Computed values

AgZn<sub>2</sub>InTe<sub>4</sub> in I-42m, Li at the Zn position; r2SCAN+rVV10 with HSE06 band edges; (−/0) CTL above the VBM: 0.05 eV; (−/0) CTL below the CBM: 1.48 eV
SbO(AsO<sub>4</sub>) in P2<sub>1</sub>2<sub>1</sub>2<sub>1</sub>, Sb vacancy; HSE06; (2+/3+) CTL above the VBM: 0.81 eV; (2+/3+) CTL below the CBM: 3.16 eV